Calculated properties

Calculations on gaseous PHCl (name: chlorohydridophosphorus) with PBE0-D3(BJ)//ωB97X-D3(BJ) (remark: not checked against measurements) yield a vertical ionization energy of 9.33 eV, an adiabatic ionization energy of 9.21 eV, a vertical electron affinity of 1.19 eV, an adiabatic electron affinity of 1.34 eV and an anion vertical detachment energy of 1.46 eV.
Calculations on an Ir dopant on a Si site in beta-silicon nitride (space group #176) (total magnetization (μB): 1 for q = -4, 0 for q = -5) with DD-r²SCAN (remark: an unsure charge correction; such values missed their lab check) yield an emission width at 0 K (hole capture at charge -5) of 0.51 eV.
Calculations on gaseous Ru(dmae)2 (name: bis(2-dimethylaminoethoxo)ruthenium) with ωB97M-V//ωB97X-D3(BJ) (remark: a ground state's spin is unsure) yield a Ru 4d share of the orbital emptied by vertical ionization of 89 %, a Ru 5s share of the orbital emptied by vertical ionization of 4 % and a root-mean-square radius of the orbital emptied by vertical ionization of 1.2 Å.
With r²SCAN+rVV10, we obtain for HCl/GaN(10-10) (6.1 molecules nm⁻² adsorbed on the clean surface) (periodic surface cell, 0.99 nm² in area) (remark: from a provisional projection) a mean ICOHP of the intact back bonds to Ga before the modification (surface N bonded to 1 H of the added atoms) of -7.05 eV and a mean ICOHP of the intact back bonds to Ga after the modification (surface N bonded to 1 H of the added atoms) of -5.63 eV.
With RPBE + dilute-defect thermodynamics with r²SCAN vibrations, we obtain for a missing Mo atom in tetragonal pentamolybdenum trisilicide (space group #140) (site point group -42m, Wyckoff multiplicity 4) (remark: the same calculation in r2SCAN missed its lab check on diffusion in compounds) a log10 of the equilibrium concentration per lattice site at 400 °C (stoichiometric crystal) of -7.7, a log10 of the equilibrium concentration per lattice site at 400 °C (0.2 at.% excess Mo) of -9.7 and a log10 of the equilibrium concentration per lattice site at 400 °C (0.2 at.% excess Si) of -5.3.
Calculations on a free-standing 0.21 nm thick (110) film of RuSi (space group Pm-3m) (1 atomic layer) with PBEsol on rescaled r²SCAN geometries yield a density of states at the Fermi level of 1.14 states/(eV atom).
With HSE06 (partly with r²SCAN force constants) + T-matrix and Boltzmann transport, we obtain for a Cd dopant on a Mg site in rocksalt magnesia (neutral defects at 1e20 cm⁻³) (remark: the same calculation in r2SCAN missed its lab check) a mean phonon-defect scattering rate from the mass change alone (2 THz) of 1.9 ns⁻¹, a mean phonon-defect scattering rate from the mass change alone (3 THz) of 23 ns⁻¹, a mean phonon-defect scattering rate from the mass change alone (4 THz) of 300 ns⁻¹, a mean phonon-defect scattering rate from the mass change alone (6 THz) of 75 ns⁻¹, a mean phonon-defect scattering rate from the mass change alone (8 THz) of 29 ns⁻¹ and a mean phonon-defect scattering rate from the mass change alone (12 THz) of 21 ns⁻¹.
Calculations on the breaking of the B-O bond of [BF3-OH]⁻ with HF as the aqueous etchant (reactants plus 3 explicit H2O, etchant conc. 1 M, direct non-adduct route) with ωB97M-V/SMD//B3LYP-D4 (remark: this method missed its lab check; the change with temperature is unreliable) yield a Gibbs energy barrier at 80 °C (largest rise from the reactants or any minimum reached first) of 112.2 kJ/mol and a log10 of the Eyring rate per bond in s⁻¹ (80 °C, 1 mol/L of etchant) of -3.7.
Calculations on the reaction HfCl4 → HfCl3* + Cl* on (-111) facet of monoclinic HfO2 bearing 2.3 terminal and 2.3 bridging hydroxyl (OH) groups per square nanometer (lateral cell area 1.31 nm², under 10 Pa of gas) with transition-state theory on rev-vdW-DF2//r²SCAN+rVV10 (remark: this method missed its lab check on sticking probabilities; a higher saddle may lie on the way; other bonds change too) yield a log10 of the rate constant of the reaction from the adsorbed state in s⁻¹ (250 °C) of 8.9.
Calculations on the reaction RuCp2 → Ru(C5H5)* + C5H5* (RuCp2 = bis(cyclopentadienyl)ruthenium) on clean (100)-oriented TiN surface (lateral cell area 1.16 nm², under 10 Pa of gas) with transition-state theory on r²SCAN+rVV10 (remark: this method missed its lab check on sticking probabilities; a structure isn't fully relaxed; with estimated vibrations) yield a log10 of the prefactor of the reaction from the adsorbed state in s⁻¹ (250 °C) of 12.4 and a log10 of the rate constant of the reaction from the adsorbed state in s⁻¹ (250 °C) of -8.3.
With scalar-relativistic Hartree-Fock, we obtain for an isolated neutral C–Bi atom pair (energies in the center-of-mass system, collision at zero impact parameter, lowest state found) (remark: not checked against measurements; lacks spin-orbit coupling, which matters here) a distance of closest approach (at 1 eV) of 1.709 Å, a distance of closest approach (at 3 eV) of 1.606 Å, a distance of closest approach (at 10 eV) of 1.421 Å, a distance of closest approach (at 30 eV) of 1.199 Å and a distance of closest approach (at 100 eV) of 0.923 Å.
With r²SCAN-D4//ωB97X-D3(BJ), we obtain for the product complex of the gas-phase ligand exchange SiH2Cl2 + Al(N(CH3)2)3 → SiH2ClN(CH3)2 + Al(N(CH3)2)2Cl (calculated as a singlet) (remark: not checked against measurements) an enthalpy at 298 K relative to the separated reactants of -179.6 kJ/mol.